When tantalum vanadium silicide (TaVSi4) in Cm is calculated with GGA-PBEsol, the V/N is 14.7 Å^3/atom.